- Cs₂HgPdF₆ (space group I4/mmm): DFT-HSE06 computed VBM–CBM gap 2.94 eV
- YInGa2Cl6 (space group R3): DFT-HSE06 computed VBM–CBM gap 3.76 eV
- RbCuCrTe₂Se (space group P2₁/m): r²SCAN+rVV10 computed VBM–CBM gap 0.00 eV
- Ti₅AgZn₆ (space group Immm): DFT-r2SCAN computed VBM–CBM gap 0.00 eV
- Tl₂HgPuCl₆ (space group R3): r²SCAN+rVV10 computed VBM–CBM gap 0.89 eV
- Ra₄LaMn₃O₁₂ (space group R3̄m): DFT-HSE06 computed VBM–CBM gap 0.27 eV
- K₄NaU₃O₁₂ (space group Im3̄m): DFT-r2SCAN computed VBM–CBM gap 0.00 eV
- Ag₂MnTeO₆ (space group R3): DFT-HSE06 computed VBM–CBM gap 2.49 eV